First-principles data

Formula, Space group, System, Theory, Lowest Γ-point phonon frequency excluding acoustic modes (imaginary reported as negative) [cm-1]
Hg₃P₂, Pn-3m, -, DFT (PBEsol), -50.46
cubic CsSnBr₃, Pm-3m, [110] axis strained uniaxially by -2%, DFT (PBE), -34.17
SnGe₄Si₇, Cm, -, DFT (PBE), 43.57
NiSi₂, Fm-3m, 16 GPa, PET-MAD-S 1.6 (machine-learned potential), 377.1
NaCrSe₂, R-3m, "[0001], [1-100] shear strain component = +4.5%", DFT (LDA), 111.0
AlH₃, R-3c, 3 GPa, DFT (PBE), 300.7
AlMoCo4, F-43m, -, PET-OMat-S (machine-learned potential), -90.76
ordered Si₀.₅Ge₀.₅, R-3m, +0.5% equibiaxial strain in (0001), GFN1-xTB (tight binding), 65.04